RPBE//rev-vdW-DF2 gives decomposition of SiH3CH3* to CH3* + SiH3* on t-MoSi2(112) with Si termination and a precoverage of 9.7 CO/nm² (cell cross-section 1.24 nm^2) (remark: the surface itself rearranges; the layer rearranges into a lower form than its reference; an adsorbed state may be short-lived; the layer has a lower arrangement that the search missed; the barrier may be too high, as the path starts above the reactants' lowest state; counts from the reactant's rearranged layer; the top may be too high, as its layer is in a higher form than the reactant's; may include a further rebuilding of the surface; only an estimate, as no saddle converged; the reactant is unbound in this method, so this means little) an activation energy (Ea) relative to the adsorbed reactant state of 3.08 eV.
DFT-r2SCAN predicts that an O atom (bonded to 3 In and 1 Zn; 3.65 Å from the defect) at an O vacancy (charge +2; the missing O was bonded to 2 In and 1 Zn; nearest metals Zn at 1.9 Å, In at 2.2 Å, In at 2.3 Å, In at 3.2 Å and In at 3.5 Å) in amorphous 10:1:1 indium-gallium-zinc oxide (remark: not checked against measurements; a learned potential made the glass; without the cell's charged background, about 0.2 eV higher per unit of positive charge; with the core hole its sign may differ) has an O 1s binding energy shift in the initial-state approximation, relative to the O mean in the pristine film of 0.20 eV and an initial-state O 1s core-level binding energy shift relative to the same atom in the defect-free structure of -0.11 eV.
DFT-HSE06 gives the complex formed by an O interstitial and an O interstitial (O(i)–O(i)) in IGZO (P2/m, No. 10) (ordered cation arrangement, net magnetization 1 μB (q = +1), 0 μB (q = 0)) (remark: one charge is never the lowest (negative U); the pair isn't bound at some charges; one vibration describes it poorly; such barriers missed their lab check, and real ones can be far lower) a classical electron-capture energy barrier from the crossing of the configuration-coordinate curves, initial charge +1 of 0.11 eV.
r2SCAN-D4/SMD//B3LYP-D4 gives Ge-Si bond oxidation by H2O2 + F⁻ (aqueous, SiGe cluster model GeH(OH)2-SiH3) (stepwise oxidation mechanism, with 3 additional explicit waters, etchant as a preformed complex at 1 M) (remark: this method missed its lab check) a ΔGRC relative to isolated reactants (T = 25 °C) of 5.1 kJ mol⁻¹, a G_rel of the 1st TS (forming Si–F bond, 25 °C, zero at separated reactants) of 59.5 kJ mol⁻¹, a Gibbs free energy of the first intermediate (bond intact) relative to the separated reactants at 25 °C of 11.4 kJ mol⁻¹, a G_IM2 − ΣG(isolated reactants) at 25 °C (bond-cleaved intermediate with the vacated site unoccupied) of 22.1 kJ mol⁻¹, a ΔG_IM3 relative to the separated reactants, broken bond left unreplaced, 25 °C of 1.9 kJ mol⁻¹ and a Gibbs energy of the fourth intermediate relative to the separated reactants (with the bond broken and nothing in its place, 25 °C) of 32.4 kJ/mol.